monoclinic ordered Si₀.₂₅Ge₀.₇₅O₂ (space group C2, monoclinic), B_Si center, sublattice concentration 1/4
functional: r²SCAN
total spin magnetic moment of the cell: 1 μB
maximum local spin moment: 0.236 μB

orthorhombic Al₃Ag (space group Cmmm, orthorhombic), Pd_Ag center, sublattice concentration 1/8
functional: GGA-PBEsol
density of states N(E) averaged over approximately E_F ± 0.4 eV: 0.367 states/eV per atom

Ta (space group Im-3m), neutral C interstitial, 32-atom cell, from the pure elements
functional: GGA-PBE
remark: doubtful: it includes the strain energy of another functional's geometry
ΔE_f: -0.6 eV

ferroelectric orthorhombic hafnium oxide, neutral V_Hf center, calculated in a cell of 24 atoms
functional: HSE03
calculated largest energy gap near the Fermi level: 3.308 eV
calculated energy of the lowest unoccupied state relative to the highest occupied state: 0.790 eV
total spin magnetic moment of the cell: 4 μB
maximum local spin moment: 0.861 μB
experiment: undoped HfO2 (monoclinic, P21/c): band gap = 6.0 eV (approximate)